SrSnSe₂ [R-3m] by r2SCAN+rVV10 -> hole mass in the lightest direction 0.34 mₑ, hole mass in the heaviest direction 0.42 mₑ, density-of-states mass of the holes 0.36 mₑ, holes' distance to the next band at their edge 1.36 eV, holes' least distance to the next band, among the states near their edge 1.25 eV, distance from the holes' edge to the other spin's 0.00 eV
NiO2 [Fd-3m] by r2SCAN+U+rVV10 -> hole mass in the lightest direction 6.19 mₑ, hole mass in the heaviest direction 6.19 mₑ, distance from the holes' edge to the other spin's 0.00 eV, holes' distance to the next band at their edge 0.17 eV